Computed values

According to HSE, interstitial hydrogen close to the interface of m-HfO$_{2}$(001) with amorphous SiO$_{2}$ (site in a-SiO$_{2}$ at 1.5 Å from interface no. 1, bound to 1 O in the +1 state and to 1 Hf plus 1 Si in the -1 state) (remark: one site in one model; this method missed its lab check) has a (+1/-1) charge transition level above the VBM of monoclinic HfO$_{2}$ of 4.05 eV, an ε(+1/-1) below the conduction band minimum of monoclinic HfO$_{2}$ of 1.63 eV, a (+1/-1) charge transition level above the VBM of amorphous SiO$_{2}$ of 4.59 eV and a conduction band minimum of amorphous SiO$_{2}$ minus the (+1/-1) charge transition level of 2.88 eV.